Ta2CB (space group P-6m2) by DFT-LDA -> formation energy -0.35 eV per atom
ZrBa₂GeO₆ (space group P4/mmm, No. 123) by r²SCAN -> formation energy -2.96 eV per atom
LiTiB (space group Cmcm, No. 63) by HSE -> formation energy -0.40 eV per atom
GaInB₂P₃Sb (space group Cm, No. 8) by MACE-MPA-0 (machine-learned potential) (remark: doubtful: it relaxed to a cell whose proportions differ from the given one's by over 8%) -> formation energy 0.01 eV per atom
PtYLiSi (space group F4̄3m, No. 216) by MACE-MPA-0 (machine-learned potential) -> formation energy -0.79 eV per atom
Li3VTe4 (space group P-43m) by GGA-PBEsol -> formation energy -0.54 eV per atom
NiZnLa₂Sb₂ (space group P6̄m2, No. 187) by PET-OMat-S (machine-learned potential) -> formation energy -0.79 eV per atom
InPd₂Ta (space group P4/mmm, No. 123) by r²SCAN+rVV10 -> formation energy -0.38 eV per atom
Al₅RhW₄ (space group P4/m, No. 83) by HSE (remark: doubtful: it includes the strain energy of another functional's geometry) -> formation energy -0.07 eV per atom
SnIrCuS₄ (space group Imma, No. 74) by r²SCAN+D3(BJ) -> formation energy -0.63 eV per atom
CdTlFCl₂ (space group P2₁/m, No. 11) by r²SCAN+rVV10 -> formation energy -1.65 eV per atom
ZnPd₆Mo (space group P4/mmm, No. 123) by DFT-LDA (remark: doubtful: it includes the strain energy of another functional's geometry) -> formation energy -0.24 eV per atom